DFT results

We ran r2SCAN+rVV10 on the reaction Al(Me2amd)* + H(Me2amd)(g) → Al(Me2amd)2* + H* (on O) (Me2amd = N,N'-dimethylacetamidinate) at a top Al atom (originally bonded to 3 O) on bare α-Al2O3(0001) (1.37 nm² cell) (remark: not checked against measurements; a state may be metastable) and found that its ligand uptake energy (negative = exothermic) is -2.84 eV. When the reaction Hf* + Hhfac(g) → Hf(hfac)* + H* (on O) at a top Hf atom (originally bonded to 6 O) on bare monoclinic HfO2(-111) (1.31 nm² cell) is calculated with HSE06-D3(BJ)//r2SCAN+rVV10 (remark: not checked against measurements), the ligand uptake energy (negative = exothermic) is -3.00 eV.